Relaxed structures from a DFT study of Fe on B's site at the B core of the 90° Shockley partial in BAs (F-43m)

They can include metastable forms and reference structures, such as a clean host or a free molecule. Learned potentials proposed many of the starting structures, and made any amorphous part.

The defect in the dipole's cell (As288B287Fe, charge -1), relaxed in r2SCAN:
576
Lattice="16.5858 -16.6472 0.0114 18.557 16.6472 -0.0169 0 0 13.5337" pbc="T T T"
As 17.336 -14.205 0.015
B 19.247 -13.495 0.016
As 13.286 -11.447 0.013
As 19.157 -11.424 0.013
B 15.237 -10.739 0.016
B 21.075 -10.708 0.009
As 9.28 -8.688 0.011
As 15.203 -8.656 0.014
As 21.043 -8.652 0.009
B 17.16 -7.965 0.014
As 17.179 -5.888 0.017
As 22.985 -5.917 0.008
B 24.927 -5.265 0.022
B 7.262 -5.178 0.005
B 13.26 -5.173 0.011
B 19.141 -5.2 0.015
As 24.958 -3.221 0.022
As 30.637 -3.207 -0.003
As 7.199 -3.084 0.002
As 13.337 -3.084 0.015
As 19.225 -3.126 0.018
B 3.223 -2.431 0.012
B 15.351 -2.413 0.017
B 21.193 -2.443 0.01
As 3.022 -0.338 0.038
As 15.563 -0.338 0.031
B 1.013 0.357 0.016
B 17.551 0.351 0.016
As 17.792 2.424 0.02
As 29.995 2.364 0.012
As 6.509 2.51 0.014
B 25.819 2.995 0.009
B 19.783 3.115 0.015
B 31.936 3.122 0.006
B 14.015 3.186 0.031
As 25.845 5.116 0.001
As 14.085 5.236 0.022
As 19.89 5.191 0.012
B 27.838 5.834 -0.002
B 16.026 5.91 0.015
B 21.874 5.871 0.01
B 10.259 5.966 0.006
As 10.256 7.995 0.003
As 16.055 7.97 0.01
As 21.906 7.957 0.005
B 12.197 8.647 0.014
B 23.877 8.648 0.004
B 17.997 8.664 0.005
As 12.185 10.684 0.019
As 17.977 10.735 0
As 23.861 10.746 -0.003
B 14.104 11.388 -0.005
B 19.916 11.433 -0.003
As 19.841 13.509 -0.006
B 15.941 14.184 -0.009
B 26.892 -2.593 0.064
B 6.793 0.424 0.058
As 12.085 2.565 0.067
As 27.103 -0.588 0.243
B 11.613 0.586 0.354
B 9.997 0.598 1.141
As 10.322 -3.023 1.616
As 29.442 -0.525 1.603
As 9.34 2.57 1.589
As 14.411 -14.217 1.705
B 16.337 -13.501 1.707
As 16.238 -11.429 1.705
As 22.042 -11.387 1.698
B 12.255 -10.788 1.704
B 18.174 -10.729 1.704
As 12.236 -8.676 1.698
As 18.138 -8.658 1.704
As 23.93 -8.631 1.693
B 8.291 -7.972 1.705
B 14.21 -7.969 1.706
B 20.08 -7.961 1.703
B 25.875 -7.991 1.706
As 25.873 -5.964 1.708
As 14.228 -5.874 1.709
As 20.096 -5.895 1.705
As 8.293 -5.847 1.694
B 27.805 -5.314 1.733
B 16.211 -5.193 1.71
B 22.044 -5.215 1.702
B 10.284 -5.137 1.658
As 4.244 -3.106 1.709
As 16.293 -3.113 1.716
As 22.114 -3.147 1.704
B 29.698 -2.554 1.694
B 24.067 -2.488 1.71
B 6.199 -2.363 1.718
B 12.395 -2.354 1.697
B 18.282 -2.426 1.711
As 18.47 -0.351 1.712
As 24.219 -0.403 1.692
B 20.463 0.336 1.696
B 33.244 0.345 1.681
B 3.969 0.382 1.75
B 14.705 0.367 1.744
As 26.739 2.298 1.739
As 14.911 2.444 1.722
As 20.739 2.406 1.703
As 3.644 2.459 1.7
B 28.873 2.967 1.697
B 16.87 3.129 1.715
B 22.777 3.071 1.701
B 5.519 3.205 1.69
B 11.193 3.326 1.718
As 28.828 5.107 1.691
As 16.969 5.201 1.707
As 22.856 5.16 1.699
As 11.214 5.328 1.713
B 24.86 5.823 1.706
B 13.151 5.947 1.71
B 18.93 5.892 1.703
B 7.359 5.991 1.669
As 24.878 7.944 1.695
As 13.164 7.983 1.707
As 18.967 7.968 1.698
B 15.094 8.666 1.7
B 20.926 8.661 1.695
As 15.072 10.721 1.695
As 20.91 10.745 1.691
B 16.995 11.424 1.691
B 22.865 11.453 1.689
As 16.919 13.492 1.683
B 18.833 14.201 1.682
As 18.63 16.293 1.681
As 27.804 -3.291 1.756
As 6.029 -0.261 1.84
As 12.747 -0.283 1.797
B 26.196 0.273 1.826
As 9.886 -0.232 3.103
B 9.414 -2.297 3.302
B 30.303 0.299 3.33
B 8.349 3.299 3.284
As 8.332 5.318 3.334
As 17.332 -14.203 3.398
B 19.241 -13.487 3.399
As 13.284 -11.452 3.394
As 19.151 -11.421 3.396
B 15.236 -10.742 3.395
B 21.069 -10.713 3.394
As 9.28 -8.693 3.394
As 15.203 -8.66 3.396
As 21.038 -8.656 3.395
B 11.25 -7.962 3.387
B 17.161 -7.967 3.396
B 22.967 -7.967 3.389
As 17.181 -5.891 3.399
As 22.974 -5.928 3.396
As 11.26 -5.844 3.375
B 24.914 -5.297 3.394
B 13.253 -5.164 3.404
B 19.142 -5.2 3.398
B 7.309 -5.114 3.391
As 24.936 -3.272 3.398
As 30.637 -3.197 3.398
As 13.315 -3.068 3.42
As 19.225 -3.128 3.4
As 7.299 -2.973 3.383
B 3.194 -2.434 3.388
B 15.343 -2.408 3.416
B 21.19 -2.444 3.398
As 21.363 -0.369 3.395
As 32.305 -0.375 3.356
As 2.967 -0.34 3.392
B 23.328 0.286 3.393
B 0.993 0.357 3.381
B 17.558 0.352 3.426
As 23.716 2.35 3.418
As 17.8 2.425 3.406
As 29.978 2.369 3.373
As 12.042 2.491 3.399
As 6.472 2.568 3.391
B 25.815 2.992 3.45
B 13.988 3.149 3.408
B 19.79 3.115 3.397
B 31.929 3.116 3.374
As 25.843 5.112 3.419
As 14.071 5.215 3.4
As 19.895 5.193 3.393
B 27.839 5.828 3.389
B 16.018 5.896 3.397
B 21.88 5.876 3.389
B 10.254 5.984 3.392
As 10.254 8.006 3.396
As 16.049 7.961 3.391
As 21.914 7.967 3.384
B 12.197 8.649 3.401
B 17.991 8.657 3.389
B 23.891 8.666 3.383
As 12.188 10.68 3.408
As 17.97 10.729 3.383
As 23.886 10.779 3.377
B 14.103 11.394 3.392
B 19.907 11.427 3.38
As 19.825 13.502 3.373
B 15.94 14.186 3.374
B 26.848 -2.599 3.451
As 15.56 -0.334 3.457
B 11.824 0.403 3.479
As 26.627 -0.592 3.633
B 6.932 0.572 3.661
B 8.565 0.563 4.408
As 9.192 2.528 4.949
As 10.295 -3.013 5.049
As 24.278 -0.529 5.013
B 7.369 5.965 5.046
As 14.395 -14.221 5.087
B 16.325 -13.505 5.089
As 16.231 -11.432 5.089
As 22.036 -11.382 5.091
B 12.28 -10.756 5.086
B 18.167 -10.732 5.088
As 12.252 -8.662 5.08
As 18.132 -8.661 5.09
As 23.936 -8.643 5.076
B 8.288 -7.977 5.085
B 14.219 -7.962 5.088
B 20.072 -7.966 5.087
B 25.873 -7.977 5.093
As 8.289 -5.854 5.079
As 14.238 -5.875 5.09
As 20.088 -5.905 5.09
As 25.871 -5.947 5.097
B 27.809 -5.298 5.109
B 16.218 -5.194 5.093
B 22.031 -5.232 5.089
B 10.274 -5.133 5.069
As 27.798 -3.268 5.124
As 22.094 -3.178 5.09
As 4.217 -3.127 5.071
As 16.305 -3.117 5.099
B 24.032 -2.548 5.083
B 29.664 -2.5 5.082
B 6.151 -2.372 5.063
B 18.291 -2.426 5.095
B 12.343 -2.348 5.132
As 18.488 -0.351 5.107
As 29.5 -0.406 5.057
As 5.789 -0.286 5.121
B 20.464 0.342 5.09
B 33.231 0.342 5.056
B 3.837 0.373 5.094
As 26.983 2.329 5.126
As 14.894 2.442 5.106
As 20.729 2.412 5.092
As 3.634 2.463 5.078
B 16.863 3.124 5.096
B 22.749 3.089 5.088
B 28.954 3.073 5.085
B 5.516 3.22 5.082
B 11.132 3.187 5.077
As 11.179 5.246 5.075
As 16.966 5.198 5.09
As 22.847 5.172 5.084
As 28.878 5.16 5.077
B 24.846 5.846 5.089
B 13.124 5.907 5.088
B 18.929 5.887 5.085
As 13.148 7.956 5.088
As 18.964 7.963 5.08
As 24.871 7.953 5.078
B 15.086 8.645 5.082
B 20.922 8.653 5.077
As 15.07 10.701 5.077
As 20.902 10.734 5.07
B 16.991 11.419 5.073
B 22.853 11.437 5.066
As 16.917 13.491 5.067
B 18.831 14.199 5.065
As 18.623 16.292 5.053
B 27.532 0.289 5.21
B 14.593 0.372 5.162
As 12.531 -0.26 5.259
As 8.652 -0.272 6.381
As 7.18 -3.094 6.748
B 9.123 -2.335 6.66
B 23.405 0.292 6.732
B 8.345 3.258 6.678
As 8.324 5.285 6.73
As 17.326 -14.205 6.781
B 19.236 -13.491 6.778
As 13.285 -11.448 6.782
As 19.151 -11.421 6.779
B 15.237 -10.739 6.784
B 21.067 -10.699 6.776
As 9.28 -8.691 6.778
As 15.202 -8.657 6.783
As 21.039 -8.648 6.779
B 11.253 -7.97 6.768
B 17.16 -7.965 6.783
B 22.977 -7.969 6.773
As 11.269 -5.861 6.754
As 17.179 -5.889 6.787
As 22.986 -5.92 6.78
B 24.927 -5.266 6.791
B 7.251 -5.183 6.766
B 13.26 -5.176 6.782
B 19.141 -5.2 6.784
As 24.958 -3.221 6.79
As 30.636 -3.209 6.764
As 13.338 -3.088 6.791
As 19.225 -3.126 6.788
B 26.892 -2.593 6.831
B 3.199 -2.438 6.772
B 15.353 -2.414 6.791
B 21.193 -2.443 6.78
As 21.398 -0.37 6.764
As 32.345 -0.374 6.758
As 2.945 -0.347 6.784
As 15.57 -0.339 6.813
B 17.555 0.35 6.793
B 30.394 0.291 6.751
B 0.972 0.352 6.778
B 6.717 0.4 6.788
As 17.793 2.422 6.79
As 23.733 2.356 6.755
As 29.994 2.363 6.78
As 6.487 2.493 6.756
As 12.073 2.559 6.8
B 25.819 2.995 6.777
B 19.782 3.114 6.784
B 31.935 3.121 6.774
B 14.006 3.184 6.787
As 25.845 5.115 6.768
As 14.079 5.233 6.783
As 19.889 5.189 6.779
B 27.839 5.832 6.765
B 16.022 5.907 6.779
B 21.873 5.869 6.777
B 10.249 5.954 6.763
As 10.251 7.985 6.766
As 16.051 7.967 6.775
As 21.903 7.953 6.771
B 12.192 8.642 6.779
B 23.873 8.644 6.769
B 17.993 8.66 6.771
As 12.182 10.68 6.785
As 17.971 10.73 6.766
As 23.853 10.739 6.76
B 14.102 11.385 6.762
B 19.908 11.426 6.763
As 19.827 13.501 6.758
B 15.94 14.183 6.758
As 27.103 -0.589 7.01
B 11.621 0.57 7.036
B 9.968 0.556 7.676
As 9.342 2.529 8.297
B 10.273 -5.132 8.417
As 10.29 -3.009 8.359
As 29.444 -0.527 8.373
B 5.512 3.204 8.428
B 7.369 5.948 8.43
As 14.41 -14.219 8.475
B 16.335 -13.503 8.475
As 16.238 -11.43 8.474
As 22.037 -11.394 8.457
B 12.255 -10.788 8.472
B 18.173 -10.73 8.472
As 12.235 -8.676 8.467
As 18.138 -8.658 8.473
As 23.937 -8.658 8.462
B 8.288 -7.975 8.469
B 14.209 -7.97 8.476
B 20.079 -7.961 8.473
B 25.875 -8.001 8.471
As 25.872 -5.971 8.475
As 8.286 -5.851 8.454
As 14.227 -5.875 8.48
As 20.096 -5.896 8.475
B 27.804 -5.319 8.5
B 16.21 -5.193 8.48
B 22.045 -5.216 8.471
As 27.803 -3.293 8.523
As 4.22 -3.13 8.467
As 16.292 -3.113 8.488
As 22.115 -3.148 8.473
B 29.698 -2.555 8.461
B 24.068 -2.488 8.478
B 6.166 -2.4 8.461
B 18.282 -2.426 8.481
B 12.371 -2.348 8.462
As 18.47 -0.352 8.485
As 24.22 -0.404 8.46
As 5.882 -0.32 8.478
B 20.463 0.337 8.467
B 33.239 0.343 8.456
B 3.883 0.365 8.468
B 14.674 0.37 8.514
As 26.739 2.297 8.507
As 14.896 2.444 8.484
As 20.738 2.406 8.472
As 3.634 2.453 8.455
B 28.873 2.967 8.465
B 16.86 3.127 8.481
B 22.777 3.07 8.469
B 11.183 3.31 8.46
As 28.828 5.106 8.458
As 16.964 5.198 8.472
As 22.855 5.159 8.466
As 11.207 5.313 8.467
B 24.859 5.821 8.473
B 13.144 5.94 8.472
B 18.926 5.889 8.469
As 24.875 7.941 8.461
As 13.159 7.977 8.472
As 18.962 7.963 8.464
B 15.09 8.662 8.466
B 20.92 8.654 8.461
As 15.07 10.717 8.462
As 20.9 10.734 8.456
B 16.992 11.421 8.458
B 22.852 11.436 8.452
As 16.916 13.489 8.452
B 18.829 14.198 8.451
As 18.621 16.29 8.455
As 12.696 -0.273 8.55
B 26.197 0.273 8.594
As 9.763 -0.222 9.656
As 11.252 -5.835 10.137
B 7.298 -5.127 10.149
As 7.28 -2.994 10.132
B 9.36 -2.304 10.056
As 32.306 -0.376 10.13
B 30.304 0.298 10.101
B 6.679 0.499 10.133
As 29.978 2.369 10.141
As 6.46 2.53 10.121
B 31.929 3.115 10.143
B 8.384 3.193 10.054
As 8.34 5.262 10.108
B 23.887 8.661 10.149
As 23.879 10.77 10.14
B 19.907 11.424 10.147
As 19.826 13.499 10.143
B 15.94 14.185 10.143
As 17.335 -14.206 10.167
B 19.245 -13.493 10.163
As 13.284 -11.453 10.162
As 19.154 -11.425 10.162
B 15.236 -10.743 10.163
B 21.074 -10.722 10.159
As 9.278 -8.691 10.16
As 15.203 -8.661 10.164
As 21.041 -8.663 10.161
B 11.246 -7.957 10.153
B 17.161 -7.968 10.164
B 22.972 -7.978 10.152
As 17.181 -5.892 10.167
As 22.976 -5.935 10.16
B 24.915 -5.301 10.16
B 13.246 -5.157 10.17
B 19.142 -5.201 10.166
As 24.936 -3.275 10.165
As 30.636 -3.199 10.166
As 13.3 -3.059 10.184
As 19.226 -3.128 10.168
B 26.848 -2.601 10.217
B 3.198 -2.442 10.157
B 15.331 -2.405 10.182
B 21.19 -2.443 10.165
As 21.365 -0.368 10.162
As 2.972 -0.347 10.161
As 15.535 -0.331 10.224
B 23.329 0.287 10.16
B 0.997 0.354 10.157
B 11.717 0.426 10.221
B 17.544 0.353 10.193
As 23.716 2.35 10.185
As 17.792 2.425 10.172
As 12.018 2.498 10.158
B 25.815 2.993 10.217
B 13.973 3.149 10.173
B 19.785 3.114 10.163
As 25.843 5.113 10.186
As 14.065 5.215 10.164
As 19.891 5.192 10.159
B 27.838 5.829 10.156
B 16.014 5.895 10.163
B 21.878 5.873 10.156
B 10.255 5.959 10.157
As 10.25 7.99 10.161
As 16.047 7.96 10.157
As 21.911 7.964 10.151
B 12.195 8.64 10.167
B 17.99 8.656 10.155
As 12.186 10.675 10.174
As 17.969 10.727 10.15
B 14.101 11.391 10.16
As 26.627 -0.593 10.4
Fe 8.33 0.532 11.265
As 12.25 -8.659 11.845
As 23.94 -8.651 11.838
As 8.286 -5.85 11.844
B 10.266 -5.122 11.832
As 4.228 -3.129 11.842
As 10.281 -2.994 11.811
B 24.033 -2.549 11.848
B 29.663 -2.5 11.849
B 6.179 -2.399 11.833
As 24.279 -0.53 11.779
As 29.498 -0.407 11.824
B 33.241 0.343 11.829
As 3.647 2.464 11.844
As 9.251 2.604 11.828
B 5.538 3.196 11.847
As 28.878 5.162 11.844
B 7.379 5.951 11.813
As 18.964 7.963 11.847
As 24.871 7.954 11.845
B 15.089 8.648 11.849
B 20.924 8.653 11.844
As 15.073 10.704 11.844
As 20.905 10.736 11.838
B 16.993 11.421 11.841
B 22.859 11.436 11.834
As 16.922 13.493 11.836
B 18.838 14.2 11.836
As 18.64 16.293 11.831
As 14.398 -14.222 11.856
B 16.329 -13.507 11.858
As 16.234 -11.433 11.857
As 22.049 -11.396 11.854
B 12.279 -10.754 11.853
B 18.171 -10.735 11.855
As 18.134 -8.663 11.856
B 8.287 -7.975 11.851
B 14.218 -7.96 11.853
B 20.075 -7.97 11.853
B 25.876 -7.982 11.859
As 25.872 -5.95 11.862
As 14.235 -5.872 11.854
As 20.089 -5.907 11.856
B 27.809 -5.3 11.875
B 16.216 -5.192 11.857
B 22.031 -5.233 11.851
As 27.797 -3.269 11.891
As 22.095 -3.179 11.854
As 16.301 -3.116 11.862
B 18.289 -2.425 11.859
B 12.323 -2.338 11.894
As 18.485 -0.35 11.868
As 5.878 -0.317 11.885
B 20.462 0.342 11.854
B 3.882 0.384 11.851
B 14.551 0.378 11.923
As 26.983 2.329 11.893
As 14.881 2.444 11.872
As 20.728 2.413 11.857
B 16.856 3.123 11.861
B 22.748 3.09 11.854
B 28.954 3.074 11.852
B 11.173 3.212 11.869
As 16.963 5.199 11.856
As 22.846 5.172 11.851
As 11.193 5.265 11.853
B 24.846 5.846 11.856
B 13.136 5.915 11.859
B 18.928 5.887 11.852
As 13.153 7.962 11.857
As 12.451 -0.247 12.022
B 27.531 0.289 11.977
As 8.755 -0.283 13.418
B 11.252 -7.967 13.533
B 22.976 -7.964 13.533
As 11.268 -5.856 13.518
B 9.163 -2.358 13.473
As 21.398 -0.37 13.528
As 32.345 -0.373 13.524
B 23.405 0.292 13.497
B 30.394 0.291 13.517
As 23.733 2.356 13.521
B 8.357 3.309 13.502
As 8.326 5.324 13.521
